r2SCAN and r2SCAN+rVV10 predicts that ordered Mg0.5Zn0.5Se (R3m) (remark: signs depend on the cell's orientation) has an ions' part of the Pockels coefficient (r22) of -0.04 pm/V, an ions' part of the Pockels coefficient (r33) of 0.12 pm/V, an ions' part of the Pockels coefficient (r13) of 0.09 pm/V and an ions' part of the Pockels coefficient (r51) of -0.15 pm/V. DFT-r2SCAN gives PbB4O7 (Pmn21) (remark: signs depend on the cell's orientation) an ions' part of the Pockels coefficient (r13) of 2.00 pm/V, an ions' part of the Pockels coefficient (r33) of 3.02 pm/V, an ions' part of the Pockels coefficient (r42) of 1.76 pm/V, an ions' part of the Pockels coefficient (r23) of 1.46 pm/V and an ions' part of the Pockels coefficient (r51) of 0.75 pm/V. r2SCAN and r2SCAN+rVV10 gives InSnF3 (Cm) (remark: signs depend on the cell's orientation) an ions' part of the Pockels coefficient (r42) of 15.4 pm/V, an ions' part of the Pockels coefficient (r62) of -12.4 pm/V, an ions' part of the Pockels coefficient (r11) of -10.5 pm/V, an ions' part of the Pockels coefficient (r23) of 5.84 pm/V, an ions' part of the Pockels coefficient (r13) of 5.92 pm/V and an ions' part of the Pockels coefficient (r31) of -2.76 pm/V. r2SCAN and r2SCAN+rVV10 gives ordered CdSe0.75S0.25 (Pmn21) (remark: signs depend on the cell's orientation) an ions' part of the Pockels coefficient (r33) of 1.09 pm/V, an ions' part of the Pockels coefficient (r23) of -0.55 pm/V, an ions' part of the Pockels coefficient (r13) of -0.53 pm/V, an ions' part of the Pockels coefficient (r51) of -0.50 pm/V and an ions' part of the Pockels coefficient (r42) of -0.49 pm/V. DFT-r2SCAN gives La6Al2GeS14 (P3) (remark: signs depend on the cell's orientation) an ions' part of the Pockels coefficient (r33) of -1.17 pm/V, an ions' part of the Pockels coefficient (r11) of -0.23 pm/V, an ions' part of the Pockels coefficient (r22) of -0.20 pm/V, an ions' part of the Pockels coefficient (r13) of 0.03 pm/V, an ions' part of the Pockels coefficient (r51) of 0.12 pm/V and an ions' part of the Pockels coefficient (r41) of 0.04 pm/V. r2SCAN and r2SCAN+rVV10 gives Li2SnSe3 (Cc) (remark: signs depend on the cell's orientation) an ions' part of the Pockels coefficient (r33) of -1.17 pm/V, an ions' part of the Pockels coefficient (r11) of -1.10 pm/V, an ions' part of the Pockels coefficient (r53) of -1.01 pm/V, an ions' part of the Pockels coefficient (r13) of 0.87 pm/V, an ions' part of the Pockels coefficient (r21) of 0.72 pm/V and an ions' part of the Pockels coefficient (r42) of 0.03 pm/V. DFT-r2SCAN gives ZnGeAsP (I212121) (remark: signs depend on the cell's orientation) an ions' part of the Pockels coefficient (r63) of 0.63 pm/V, an ions' part of the Pockels coefficient (r41) of 0.54 pm/V and an ions' part of the Pockels coefficient (r52) of 0.62 pm/V. r2SCAN and r2SCAN+rVV10 predicts that MoTeSe (R3m) (remark: signs depend on the cell's orientation) has an ions' part of the Pockels coefficient (r33) of -0.58 pm/V, an ions' part of the Pockels coefficient (r13) of -0.13 pm/V, an ions' part of the Pockels coefficient (r22) of 0.12 pm/V and an ions' part of the Pockels coefficient (r51) of -0.11 pm/V. DFT-r2SCAN predicts that Ba3ZnTiWO9 (P63mc) (remark: signs depend on the cell's orientation) has an ions' part of the Pockels coefficient (r33) of 1.55 pm/V, an ions' part of the Pockels coefficient (r51) of -0.20 pm/V and an ions' part of the Pockels coefficient (r13) of 0.09 pm/V. DFT-r2SCAN gives BeSnAsP (Cc) (remark: signs depend on the cell's orientation) an ions' part of the Pockels coefficient (r23) of 0.10 pm/V, an ions' part of the Pockels coefficient (r13) of -0.02 pm/V, an ions' part of the Pockels coefficient (r42) of -0.50 pm/V, an ions' part of the Pockels coefficient (r51) of 0.52 pm/V, an ions' part of the Pockels coefficient (r53) of 0.22 pm/V and an ions' part of the Pockels coefficient (r11) of 0.35 pm/V. DFT-r2SCAN gives huntite-type HoAl3(BO3)4 (remark: signs depend on the cell's orientation) an ions' part of the Pockels coefficient (r11) of -0.66 pm/V and an ions' part of the Pockels coefficient (r41) of -0.12 pm/V. DFT-r2SCAN gives sodalite-type Ca4Al6O13 (remark: signs depend on the cell's orientation) an ions' part of the Pockels coefficient (r41) of 0.63 pm/V. DFT-r2SCAN gives ferroelectric BaAl2O4 (remark: signs depend on the cell's orientation) an ions' part of the Pockels coefficient (r41) of -0.75 pm/V, an ions' part of the Pockels coefficient (r51) of 0.36 pm/V, an ions' part of the Pockels coefficient (r13) of 0.04 pm/V and an ions' part of the Pockels coefficient (r33) of -0.01 pm/V. r2SCAN and r2SCAN+rVV10 gives zinc-blende MgTe (remark: signs depend on the cell's orientation) an ions' part of the Pockels coefficient (r41) of 0.39 pm/V. DFT-r2SCAN gives CaAu2F8 (I422) (remark: signs depend on the cell's orientation) an ions' part of the Pockels coefficient (r41) of -0.73 pm/V. DFT-r2SCAN predicts that wurtzite BN (remark: signs depend on the cell's orientation) has an ions' part of the Pockels coefficient (r33) of 0.89 pm/V, an ions' part of the Pockels coefficient (r13) of -0.36 pm/V and an ions' part of the Pockels coefficient (r51) of -0.28 pm/V. DFT-r2SCAN gives BiCuMo2O8 (P1) (remark: signs depend on the cell's orientation) an ions' part of the Pockels coefficient (r11) of 9.45 pm/V, an ions' part of the Pockels coefficient (r23) of 8.31 pm/V, an ions' part of the Pockels coefficient (r21) of 6.75 pm/V, an ions' part of the Pockels coefficient (r13) of 5.60 pm/V, an ions' part of the Pockels coefficient (r61) of -2.13 pm/V and an ions' part of the Pockels coefficient (r22) of 3.64 pm/V. r2SCAN and r2SCAN+rVV10 predicts that Zn2AuGaTe4 (I-42m) (remark: signs depend on the cell's orientation) has an ions' part of the Pockels coefficient (r41) of -0.32 pm/V and an ions' part of the Pockels coefficient (r63) of -0.46 pm/V. DFT-r2SCAN predicts that MgIn2O4 (P4122) (remark: signs depend on the cell's orientation) has an ions' part of the Pockels coefficient (r41) of 0.02 pm/V. r2SCAN and r2SCAN+rVV10 gives Ba2MgBiSb (Cmc21) (remark: signs depend on the cell's orientation) an ions' part of the Pockels coefficient (r23) of 1.42 pm/V, an ions' part of the Pockels coefficient (r42) of 0.87 pm/V, an ions' part of the Pockels coefficient (r33) of -1.50 pm/V, an ions' part of the Pockels coefficient (r13) of 0.72 pm/V and an ions' part of the Pockels coefficient (r51) of 0.15 pm/V. r2SCAN and r2SCAN+rVV10 gives rhombohedral WS2 (remark: signs depend on the cell's orientation) an ions' part of the Pockels coefficient (r33) of 0.05 pm/V, an ions' part of the Pockels coefficient (r22) of 0.05 pm/V, an ions' part of the Pockels coefficient (r51) of 0.00 pm/V and an ions' part of the Pockels coefficient (r13) of 0.00 pm/V. r2SCAN and r2SCAN+rVV10 gives BaAg2GeTeS3 (P1) (remark: signs depend on the cell's orientation) an ions' part of the Pockels coefficient (r53) of -7.80 pm/V, an ions' part of the Pockels coefficient (r43) of -5.06 pm/V, an ions' part of the Pockels coefficient (r13) of 3.63 pm/V, an ions' part of the Pockels coefficient (r23) of -2.26 pm/V, an ions' part of the Pockels coefficient (r62) of -2.61 pm/V and an ions' part of the Pockels coefficient (r33) of 2.01 pm/V. DFT-r2SCAN predicts that KHTeOF4 (P21) (remark: signs depend on the cell's orientation) has an ions' part of the Pockels coefficient (r32) of 1.51 pm/V, an ions' part of the Pockels coefficient (r12) of 1.04 pm/V, an ions' part of the Pockels coefficient (r43) of 0.38 pm/V, an ions' part of the Pockels coefficient (r61) of -0.46 pm/V, an ions' part of the Pockels coefficient (r22) of 0.51 pm/V and an ions' part of the Pockels coefficient (r41) of 0.30 pm/V. DFT-r2SCAN gives Na4MgSi2Se6 (C2) (remark: signs depend on the cell's orientation) an ions' part of the Pockels coefficient (r22) of -0.09 pm/V, an ions' part of the Pockels coefficient (r61) of 0.41 pm/V, an ions' part of the Pockels coefficient (r32) of -0.04 pm/V, an ions' part of the Pockels coefficient (r41) of -0.24 pm/V, an ions' part of the Pockels coefficient (r52) of 0.25 pm/V and an ions' part of the Pockels coefficient (r43) of 0.14 pm/V.